Computed values

MgIrLi2 in F-43m was studied in LDA, where its bulk modulus equals 81 GPa.
PbCd4Se5 in Imm2 was studied in r2SCAN, where its mean electron mass equals 0.65 electron masses.
C2H7N3O2 in P-1 (-2.4% equibiaxial strain in (010)) was studied in r2SCAN, where its mean electron mass equals 3.40 electron masses.
TlAsH4 in C2 was studied in HSE06, where its mean electron mass equals 0.58 electron masses.
Sc2Rh6B in Fm-3m was studied in LAK (remark: doubtful: it includes the strain energy of another functional's geometry), where its energy of formation equals -0.8 eV per atom.
Within HSE06+BSE, LaAgTiO4 in P4/nmm (pressure: 9 GPa) is found to have a refractive index at 589 nm with excitons of 2.300.
LuZrFeGe2 in C2/m (on the lattice of ScZrFeGe2) was studied in r2SCAN, where its density of states within about 0.2 eV of the Fermi level equals 0.612 states/eV per atom.
Within HSE06, HfFe4Pd in F-43m (remark: without LO-TO splitting) is found to have a top optical phonon of 376 cm⁻¹.